DFT results

HSE06 on r2SCAN geometries run on amorphous InGaZnO4, O atom (bonded to 2 In, 1 Ga and 1 Zn; 3.74 Å from the defect) at interstitial H (charge +1; as a hydroxyl; nearest metals In at 2.5 Å, In at 2.7 Å, In at 2.7 Å, Ga at 2.7 Å and Ga at 2.8 Å) (remark: such values missed their lab check; a learned potential made the glass) finished: quadrupole coupling C_Q of ¹⁷O = 1.88 MHz